[r2SCAN+rVV10] Al₈Ga₂₃NiZrSb₃₂ (space group Cm): net magnetic moment = 0.00 μB/atom
[r2SCAN+rVV10] Y₃RbS₄ (space group R3̄m): net magnetic moment = 0.00 μB/atom
[r2SCAN] Hf₁₈Zn₁₇N₃₆ (space group P3m1): net magnetic moment = 0.00 μB/atom
[r2SCAN] AlNiEr (space group P6̄2m) (remark: 4f moments left out): net magnetic moment = 0.00 μB/atom; vs expt.: saturation moment per atom = 2.47 μB (Fe2P type, extrapolated from fields up to 20 kOe)
[r2SCAN] Cd₄SeS₃ (space group I4/mmm): net magnetic moment = 0.00 μB/atom
[r2SCAN] In₂Mg₃Si₃O₁₂ (space group P2₁/c): net magnetic moment = 0.00 μB/atom
[r2SCAN] CsSrRu3RhAs4 (space group Pmm2): net magnetic moment = 0.00 μB/atom
[r2SCAN] MgCuNaTe₂ (space group P3m1): net magnetic moment = 0.00 μB/atom
[HSE06] Li12Nb2Sb2O15(O2) (space group Cm): net magnetic moment = 0.00 μB/atom
[r2SCAN+rVV10] Rb4Ag33Cl2 (space group P-3): net magnetic moment = 0.00 μB/atom
[PBEsol] CrAg₂CaO₅ (space group I4/mcm): net magnetic moment = 0.00 μB/atom
[r2SCAN] Al₇NaON₇H (space group C2/m): net magnetic moment = 0.00 μB/atom
[r2SCAN] TcSi₂₃O₄₇B (space group P1) (remark: the magnetic order is undecided): net magnetic moment = 0.06 μB/atom
[PBEsol] OsRu (space group Pmma): net magnetic moment = 0.00 μB/atom
[r2SCAN+rVV10] BiAs (space group R3c): net magnetic moment = 0.00 μB/atom
[r2SCAN] LaPr2BiO4I4 (space group P4mm) (remark: 4f moments left out): net magnetic moment = 0.00 μB/atom
[r2SCAN] sodium trisilicate (Na₂Si₃O₇) (space group Aem2): net magnetic moment = 0.00 μB/atom
[r2SCAN] InBiBa₂O₆ (space group Fm3̄m): net magnetic moment = 0.00 μB/atom
[r2SCAN] GaVSiO5 (space group Pnma): net magnetic moment = 0.00 μB/atom
[r2SCAN] PbS2 (space group I4/mcm): net magnetic moment = 0.00 μB/atom
[r2SCAN+rVV10] TeSe (space group P1): net magnetic moment = 0.00 μB/atom
[LDA] Al₇Pd₁₆Nb₆ (space group Fm3̄m): net magnetic moment = 0.00 μB/atom
[r2SCAN+rVV10] Hf₃InS₆ (space group Cm): net magnetic moment = 0.00 μB/atom
[r2SCANh] NiBi₂O₆ (space group P4₂/mnm) (remark: the magnetic order is undecided): net magnetic moment = 0.00 μB/atom
[r2SCAN] SnTi₃Pb₂SrBa₅O₁₈ (space group Cm): net magnetic moment = 0.00 μB/atom
[r2SCAN] PtCe₄O₉ (space group Fmmm): net magnetic moment = 0.00 μB/atom
[r2SCAN] Al₇PtF₂₄ (space group C2/m) (remark: the magnetic order is undecided): net magnetic moment = 0.03 μB/atom
[r2SCAN] Mo₄ZrSc (space group F4̄3m): net magnetic moment = 0.00 μB/atom
[r2SCAN] MgSc₄S₈H₂ (space group Imm2): net magnetic moment = 0.00 μB/atom
[r2SCAN] CaGe₃ (space group Cmcm): net magnetic moment = 0.00 μB/atom
[r2SCAN] holmium pyrogermanate (Ho₂Ge₂O₇) (space group C2/m) (remark: 4f moments left out): net magnetic moment = 0.00 μB/atom
[r2SCAN] AlHfSi (space group Cmcm): net magnetic moment = 0.00 μB/atom